Within PBEsol ΔSCF on r2SCAN+rVV10 geometries, an As atom (bonded to 3 H, and to Pt of the surface) of intact adsorbed AsH3 on bare Pt(111) (coverage 0.94 per nm²) (remark: its lab check passed, but had no case like this; its calibration, in a metal, may not carry over; at best metastable, as a reacted form is lower) is found to have a core-level As 3d5/2 binding energy (from the Fermi level, calibrated to one measured line) of 42.48 eV.